Calculated properties

1. rhombohedral RbTbS2 in R-3m, (10-11) surface plane, top layer half a plane of Rb, then S, from the bulk band edges: r²SCAN+rVV10 (remark: 4f levels left out) electron affinity 1.98 eV
2. tetragonal Mg4Te3Se in P-4m2, (100) surface plane, top layer Mg2Te2, then Mg2TeSe, from the bulk band edges: HSE06 electron affinity 3.46 eV
3. delafossite SmCuO2, (01-12) surface plane, top layer O, then SmCu, from the bulk band edges: r2SCAN (remark: 4f levels left out) electron affinity 1.97 eV
4. orthorhombic MgCdTe2 in Pmn21, (100) surface plane, top layer MgCdTe2, then MgCdTe2, from the bulk band edges: HSE06 electron affinity 3.61 eV
5. tetragonal MgCdGe2P4 in I-4, (110) surface plane, top layer P, then CdGe, from the bulk band edges: r2SCAN electron affinity 3.85 eV
6. orthorhombic SnGe3O8 in Immm, (001) surface plane, top layer 2 O, then SnGe3O4, from the bulk band edges: HSE06 electron affinity 5.61 eV
7. CaY2S4 in Pnma, (001) surface, ending in S over Y, from the bulk band edges: r2SCAN electron affinity 4.03 eV
8. MgHfN2 in I41/amd, (001) surface, ending in N over MgHf, from the bulk band edges: r2SCAN electron affinity 3.24 eV
9. orthorhombic Hg2CdSeS2 in Cmc21, (100) surface plane, top layer HgS, then CdSe, from the bulk band edges: HSE06 electron affinity 4.67 eV
10. monoclinic YCrO4F in C2/m, (001) surface plane, top layer O, then Cr, from the bulk band edges: r2SCAN electron affinity 6.02 eV
11. monoclinic Bi2Ge2O7 in C2/m, (110) surface plane, top layer O, then O and Bi, from the bulk band edges: r2SCAN electron affinity 4.02 eV
12. cubic MgTiIrAl in F-43m, (100) surface plane, top layer half a plane of TiAl, then MgIr, from the bulk band edges: HSE06 electron affinity 2.31 eV